First-principles data

COOH coadsorbed with acac on Ir(111) (acac preadsorbed at 3.1 nm⁻²), 1.61 nm² cell, acac: acetylacetonate by rev-vdW-DF2 (remark: an adsorbed state may be short-lived; the layer has a lower arrangement that the search missed; the search may have missed a lower arrangement of the layer) → nearest-neighbour O_ads–Ir_surf distance 2.21 angstrom, nearest-neighbour C_ads–Ir_surf distance 1.97 angstrom, length of the longest O-C bond within the adsorbed species 1.36 angstrom, internal O-H bond length of the adsorbate 0.98 angstrom